First-principles data

| compound | symmetry | theory | remark | highest zone-center phonon frequency [cm-1] |
|---|---|---|---|---|
| monoclinic Cs2PoSeS | Cc | r2SCAN | without LO-TO splitting | 294 |
| Nd6Ti8O25 | C2/c | r2SCAN | without LO-TO splitting | 1036 |
| NaBeTaO4 | Pnma | PBEsol | without LO-TO splitting | 1011 |
| TlPbI3 | Cmcm | r²SCAN+rVV10 | without LO-TO splitting | 110 |
| monoclinic Hf3Cl10 | C2/m | r²SCAN+rVV10 | without LO-TO splitting | 360 |
| cubic Cs2LiBiF6 | Fm-3m | HSE06 | without LO-TO splitting | 432 |
| anti-Ruddlesden–Popper Ba4As2O | - | r²SCAN+rVV10 | without LO-TO splitting | 258 |
| orthorhombic NaZr2N3 | Immm | PBEsol | without LO-TO splitting | 612 |